First-principles data

Within hybrid DFT (HSE06), CsAgBr2 [Cmcm, No. 63] is found to have a calculated E_g^dir of 3.79 eV and a calculated energy gap including spin-orbit interaction of 3.29 eV.
Within DFT (r2SCAN), NiRh2Zn [P4/mmm, No. 123] is found to have a formation energy of -0.2 eV atom⁻¹.